- S5 Sc5 Se1 in C2/m, monoclinic: PET-OMAD-S (machine-learned potential) E_form -1.97 eV atom⁻¹
- Ca2 Co1 Pt3 Si4 in P-4m2, tetragonal, Ca(i)⁰ center, 30-site supercell: r2SCAN+rVV10 electronic density of states near the Fermi level (within about 0.4 eV) 0.391 states/eV per atom, spin polarisation near the Fermi level 2.15 %, largest single-site spin moment (m_max) 0.877 μ_B
- (11-20)-oriented Cd1 Hg1 O2 surface in R-3m, rhombohedral, t_film = 5.2 Å: r2SCAN surface energy 0.59 J m-2
- Ni5Co6 in C2/m: PBEsol avg. distance from Co to its 12 NNs 2.446 Å